Computed values

| formula | space group | case | method | remark | valence band maximum below the vacuum level [eV] |
|---|---|---|---|---|---|
| CsY2TlSe4(11-20) surface | P-6m2, No. 187 | thickness t = 6.2 Å | r2SCAN meta-GGA | - | 4.22 |
| PtS2 | P63mc | sheet, 4 layers | sX-LDA | doubtful | 6.45 |
| ordered In0.2Al0.8P0.4As0.6(100) surface | Imm2, No. 44 | thickness t = 6.0 Å | HSE06 hybrid DFT | - | 5.52 |
| RhClI2 | C2/m | sheet, 2 layers | rVV10 | - | 5.70 |
| FeSeS(010) surface | P21/c, No. 14 | thickness t = 8.3 Å | HISS | doubtful: the k-points may have missed a band edge, or a crossing of bands | 6.02 |
| Y2SSeH2 | P-3m1 | (11-20) surface, 5.6 Å film | r2SCAN+rVV10 | - | 5.04 |
| MgZn2SSe2(11-20) surface | P3m1, No. 156 | thickness t = 4.0 Å | DFT (PBEsol) | - | 5.97 |
| TaFeTe2 | P3m1, No. 156 | 2D form, 1L | HSE06+D3(BJ) | doubtful: the cells may be in different spin or electronic states, so their differences needn't come from the stated change | 4.43 |
| Zr6PS9Te2 | - | 2D form, two solute atoms near each other | HSE06 hybrid DFT | - | 6.23 |
| LiAlP2S6 | C2/c, No. 15 | 2D form, layer count 2 | DFT-LDA | - | 6.61 |
| Cs2MgSnTe4(100) surface | I-42m, No. 121 | thickness t = 13.6 Å | r2SCAN meta-GGA | - | 5.52 |
| SrWO4(110) surface | Cmc21, No. 36 | thickness t = 11.2 Å | HSE06 hybrid DFT | - | 7.08 |
| BaCuPS4(100) surface | I-4, No. 82 | thickness t = 16.9 Å | HISS | - | 6.08 |
| TlSbF6(100) surface | C2/m, No. 12 | thickness t = 3.8 Å | HSE12s | - | 9.56 |
| NiTi2O5 | Cmcm | (001) surface, 4.9 Å film | DFT (PBEsol) | - | 4.46 |
| H3OBr | R3m, No. 160 | 2D form, layer count 3 | rVV10 | doubtful | 7.58 |